formula, symmetry, system, theory, result
Ni2InBi intermetallic, No. 99, -, GGA-PBEsol, atomic volume 17.3 Å³/atom
BAl3PSb3, No. 160, -, GGA-PBEsol, ΔHf 0.24 eV atom⁻¹
thallium vanadium fluoride TlVF8, No. 38, cell parameters taken from TlNbF8, LDA, theoretical energy band gap 1.60 eV
Mg2YSbO6, R3, -, HSE, ΔHf -2.64 eV atom⁻¹